{"compound": "HgZn3Se4", "space_group": "P3m1", "system": "Li substituting for Hg, 1 in 4", "method": "r2SCAN+D4", "calculated widest gap near the Fermi level [eV]": 1.229, "calculated gap between filled and empty levels [eV]": 0.000}
{"compound": "Al3 Cu1 Y2", "space_group": "Cm, No. 8", "system": "(0 1 0) slab, thickness t = 11.1 Å", "method": "vdW-DF3-opt1", "calculated band gap [eV]": 0.00}
{"compound": "N1 Ta1 Zr3", "space_group": "Pm-3m, No. 221", "method": "DFT (PBEsol)", "volume [Å³/atom]": 17.6}
{"compound": "Cl2 H2 Mn1 O1", "space_group": "Pnma, No. 62", "system": "(1 0 0) slab, thickness t = 13.3 Å", "method": "HSE12", "largest spin moment on one atom [μB]": 4.613}
{"compound": "Al1 Cu1 Se1 Te1", "space_group": "I212121, No. 24", "system": "bismuth at the selenium position, 1/8 substitution", "method": "DFT (r2SCAN)", "lattice constant a [Å]": 5.846, "lattice constant b [Å]": 5.871, "lattice constant c [Å]": 11.63, "mean distance from the doped site to its 4 nearest neighbours [Å]": 2.654, "change in volume per atom [%]": 1.996}
{"compound": "Ag1 Au1 Sc1", "system": "(110) thin film, ~7 Å thick, outermost Ag replaced by Cd", "method": "HISS", "calculated band gap [eV]": 0.00}
{"compound": "Co1 Ir2 Mo1", "space_group": "Amm2, No. 38", "system": "neutral vacancy on the cobalt sublattice, vs. pure elements, 32 atoms/cell", "method": "MACE-MPA-0 (machine-learned potential)", "formation energy [eV]": 1.97}
{"compound": "Cr3 Ir1 V4", "space_group": "P4/mmm, No. 123", "system": "hafnium at the vanadium position, 1/16 substitution", "method": "r2SCAN+SOC", "remark": "doubtful: it includes the strain energy of another functional's geometry", "substitution energy [eV]": 0.95}
{"compound": "Al3 Cu1 Si2 Y3", "space_group": "P-62m, No. 189", "method": "MS-B86bl", "calculated band gap [eV]": 0.00}
{"compound": "Bi1 La1 O3", "space_group": "P21/c, No. 14", "system": "neutral vacancy on the bismuth sublattice, vs. pure elements, 40 atoms/cell", "method": "MACE-MPA-0+D3(BJ) (machine-learned potential)", "formation energy [eV]": 2.62}
{"compound": "Ta1 Ti8", "space_group": "I4/mmm, No. 139", "system": "(1 1 0) slab, thickness t = 12.2 Å", "method": "r2SCAN+D3(BJ)-ATM", "surface energy [J/m2]": 2.03}
{"compound": "Ga1 In3 Se3 Te1", "space_group": "Pm, No. 6", "method": "rev-vdW-DF2", "energy of mixing from In3GaSe4 and In3GaTe4 in the R3m structure [meV/atom]": 16.89}
{"compound": "TiMnGaC", "space_group": "P63mc", "system": "(10-10) surface, 12.8 Å film", "method": "DFT (r2SCAN)", "remark": "doubtful", "surface energy [J/m2]": 2.32}
{"compound": "CaBe2Ge2-type YIr2Si2", "method": "vdW-DF", "density of states within about 0.4 eV of the Fermi level [states/eV per atom]": 0.474}
{"compound": "Ba3MgAg2", "space_group": "P4/mmm", "system": "neutral Ag vacancy, 24-atom cell", "method": "DFT (PBEsol)", "density of states within about 0.4 eV of the Fermi level [states/eV per atom]": 0.910}
{"compound": "Ca1 F12 Sb2", "space_group": "C2, No. 5", "system": "2D sheet, layer count 1", "method": "HSE06+D3(BJ)", "remark": "doubtful: it includes the strain energy of another functional's geometry", "formation energy [eV/atom]": -2.70}